Computed values

Q: What does RS-DDH give for BaSrO4 (Cmmm) (-0.5% biaxial strain in the (100) plane)?
A: The calculated electronic band gap is 5.45 eV.